First-principles data

SCAN run on B3NP2 [Imm2, orthorhombic], (100)-oriented surface, slab thickness = 6.0 Å (remark: doubtful: it includes the strain energy of another functional's geometry) finished: surface energy σ = 1.28 J m⁻²
PET-OMAD-S (machine-learned potential) run on PbSi5 [P3m1, trigonal], (11-20)-oriented surface, slab thickness = 4.0 Å finished: surface energy σ = 0.86 J m⁻²
GGA-PBEsol run on MgS2 [R-3m, rhombohedral], (11-20)-oriented surface, slab thickness = 7.9 Å finished: surface energy σ = 0.63 J m⁻²
DFT-LDA run on Ca4Bi2O [I4/mmm, tetragonal], (100)-oriented surface, slab thickness = 11.8 Å (remark: doubtful: it includes the strain energy of another functional's geometry) finished: surface energy σ = 1.09 J m⁻²
GGA-PBE run on Mn4Cu [R-3m], (10-11) surface, 6.4 Å film (remark: doubtful: it includes the strain energy of another functional's geometry) finished: surface energy σ = 3.14 J m⁻²
SevenNet-0 (machine-learned potential) run on NbVC [P2_1/m, monoclinic], (010)-oriented surface, slab thickness = 4.5 Å finished: surface energy σ = 2.78 J m⁻²
GGA-PBEsol run on TiNbO4 [I-4m2, tetragonal], (100)-oriented surface, slab thickness = 5.9 Å finished: surface energy σ = 0.82 J m⁻²
DFT-LDA run on wurtzite CdSe [P63mc], (10-10) surface, 14.8 Å film finished: surface energy σ = 0.39 J m⁻²
GGA-PBE run on zinc-blende AlP [F-43m], (110) surface, 9.7 Å film finished: surface energy σ = 0.90 J m⁻²
PET-OMAD-S (machine-learned potential) run on Pb2SSe [P4/mmm], (110) surface, 6.0 Å film finished: surface energy σ = 0.17 J m⁻²
PBE+D3(BJ) run on Si2CGe [R3m, rhombohedral], (11-20)-oriented surface, slab thickness = 3.5 Å finished: surface energy σ = 1.07 J m⁻²
DFT-LDA run on Pd3Li [Pm-3m, cubic], (111)-oriented surface, slab thickness = 4.5 Å (remark: doubtful: it includes the strain energy of another functional's geometry) finished: surface energy σ = 1.63 J m⁻²
GGA-PBE run on B2 NiAl, (110)-oriented surface, slab thickness = 10.1 Å finished: surface energy σ = 1.73 J m⁻²
GGA-PBE run on Zr2OsCu [P4/mmm, tetragonal], (110)-oriented surface, slab thickness = 4.6 Å finished: surface energy σ = 1.54 J m⁻²
GGA-PBE run on Al2Cu [Cmcm, orthorhombic], (010)-oriented surface, slab thickness = 17.5 Å (remark: doubtful: it includes the strain energy of another functional's geometry) finished: surface energy σ = 1.06 J m⁻²
PET-OMAD-S+D3(BJ) (machine-learned potential) run on Cd3HgZnTe5 [Cm], (010) surface, 9.1 Å film finished: surface energy σ = 0.46 J m⁻²
GGA-PBEsol run on Co2GeSi [P21], (100) surface, 4.5 Å film finished: surface energy σ = 1.73 J m⁻²
GGA-PBE run on heazlewoodite (Ni3S2), (0001)-oriented surface, slab thickness = 4.8 Å finished: surface energy σ = 1.22 J m⁻²
GGA-PBE run on PtTe2 [P-3m1], (11-20) surface, 10.1 Å film finished: surface energy σ = 0.65 J m⁻²
SevenNet-l3i5 (machine-learned potential) run on La2GaAlO6 [I4/m, tetragonal], (100)-oriented surface, slab thickness = 5.4 Å finished: surface energy σ = 0.88 J m⁻²
GGA-PBEsol run on VWSi4 [C2/m, monoclinic], (110)-oriented surface, slab thickness = 5.9 Å finished: surface energy σ = 2.53 J m⁻²
PET-OMAD-S (machine-learned potential) run on TiPdGe [P-62m, hexagonal], (10-10)-oriented surface, slab thickness = 7.6 Å finished: surface energy σ = 1.72 J m⁻²
GGA-PBEsol run on Al2AsSb [P3m1, trigonal], (11-20)-oriented surface, slab thickness = 6.3 Å finished: surface energy σ = 0.62 J m⁻²
GGA-PBEsol run on ScAg2 [I4/mmm, tetragonal], (001)-oriented surface, slab thickness = 13.5 Å (remark: doubtful: it includes the strain energy of another functional's geometry) finished: surface energy σ = 1.62 J m⁻²
GGA-PBE run on Sc2TaNbO8 [Immm, orthorhombic], (001)-oriented surface, slab thickness = 10.3 Å (remark: doubtful: it includes the strain energy of another functional's geometry) finished: surface energy σ = 0.44 J m⁻²
GGA-PBEsol run on Sn3SeTe2 [P-3m1, trigonal], (10-10)-oriented surface, slab thickness = 15.1 Å finished: surface energy σ = 0.40 J m⁻²
GGA-PBE run on Fe3Ni2 [Fmmm], (010) surface, 7.6 Å film finished: surface energy σ = 2.26 J m⁻²
DFT-LDA run on MoAlSi [P3212], (0001) surface, 4.4 Å film (remark: doubtful: it includes the strain energy of another functional's geometry) finished: surface energy σ = 2.27 J m⁻²
GGA-PBE run on VSi [Amm2, orthorhombic], (010)-oriented surface, slab thickness = 6.0 Å finished: surface energy σ = 2.08 J m⁻²
r2SCAN meta-GGA run on MnSe2 [Pa-3], (001) surface, 11.6 Å film (remark: not the ground state; doubtful: it includes the strain energy of another functional's geometry) finished: surface energy σ = -0.07 J m⁻²
GGA-PBE run on Cd5S3Te2 [I-4m2, tetragonal], (100)-oriented surface, slab thickness = 4.4 Å finished: surface energy σ = 0.21 J m⁻²
rev-vdW-DF2 run on SnGeSeTe [R3m, rhombohedral], (11-20)-oriented surface, slab thickness = 4.2 Å finished: surface energy σ = 0.34 J m⁻²